First-principles data

Q: What does r2SCAN+rVV10 give for Tl4BaSe7 in Pmn21?
A: The calculated Kane energy of the transition across the least direct gap is 1.61 eV.

Q: What does r²SCAN give for BaFLa2N4Nb in I4/mcm?
A: The calculated Kane energy of the transition across the least direct gap is 0.00 eV.

Q: What does r2SCAN+rVV10 give for MgP4Te in P21?
A: The calculated Kane energy of the transition across the least direct gap is 1.02 eV.

Q: What does r²SCAN give for K2TeSe in P31m?
A: The calculated Kane energy of the transition across the least direct gap is 0.02 eV.

Task: estimate the r²SCAN result for the gallium nitride GaN3 in C2/c.
Answer: calculated Kane energy of the transition across the least direct gap 2.91 eV

Q: What does r²SCAN give for calcium indate in Fd-3m (gap: HSE06, wavelength: 589, thickness: 500)?
A: The calculated Kane energy of the transition across the least direct gap is 0.00 eV.

Q: What does r²SCAN give for O14Si4SrTa2 in Cm (gap: HSE06, wavelength: 589, thickness: 500)?
A: The calculated Kane energy of the transition across the least direct gap is 0.00 eV.

Task: estimate the r²SCAN result for K4Pr2Se2S5 in P2 (gap: HSE06, wavelength: 589, thickness: 500) (remark: 4f levels left out).
Answer: calculated Kane energy of the transition across the least direct gap 0.70 eV

Q: What does r2SCAN+rVV10 give for Ag2HgSiSe3S in Cm?
A: The calculated Kane energy of the transition across the least direct gap is 1.34 eV.

Task: estimate the r2SCAN+rVV10 result for titanium pyrophosphate in Pc (gap: HSE06, wavelength: 589, thickness: 500).
Answer: calculated Kane energy of the transition across the least direct gap 0.00 eV

Q: What does r²SCAN give for the silver uranium sulfide AgUS3 in R3c?
A: The calculated Kane energy of the transition across the least direct gap is 0.34 eV.

Q: What does r2SCAN+rVV10 give for LiGaSb4 in F222?
A: The calculated Kane energy of the transition across the least direct gap is 1.79 eV.